DFT results

[harmonic transition-state theory on optB88-vdW//rev-vdW-DF2] CH3CH2I* → CH2CH2I* + H* on Ir(111) precovered with 2.9 CH2CHCH2/nm², 1.03 nm² cell (remark: the same calculation in rev-vdW-DF2 missed its lab check on clean surfaces' barriers; the layer rearranges into a higher form than its reference, and a lower one may exist; any barrier to entering the layer is left out; further bonds break past the saddle): log10 of the reaction probability per collision from the gas (300 °C, if the layer doesn't block it) = -0.2
[harmonic transition-state theory on r²SCAN+rVV10//rev-vdW-DF2] reaction Rh(cod)(Cp)* → Rh(cod)* + (Cp)* on Rh(211) precovered with 11.2 H per nm², 1.78 nm² cell, cod: 1,5-cyclooctadiene (remark: the same calculation in rev-vdW-DF2 missed its lab check on clean surfaces' barriers; the barrier may be too high, as the path starts above the reactants' lowest state; the slab's lower magnetic state isn't used; may be too fast, as any rise to the separated fragments isn't counted): log10 of the reaction probability per collision from the gas (300 °C, if the layer doesn't block it) = 0.0